The band of the antisymmetric C-H stretch of CH3 bonded to Si (4 modes per cell) at the reacting site before the step O-H* + SiMe3(NMe2) → O-SiMe3* + HNMe2 on α-cristobalite SiO₂(101) surface with 2.4 trimethylsiloxy and 2.4 OH groups per nm² (A_cell = 1.6 nm²) was studied in r2SCAN+rVV10 (remark: not checked against measurements; one of several forms of this termination), where its infrared intensity (per cell, field normal to the surface) equals 7.8 km/mol.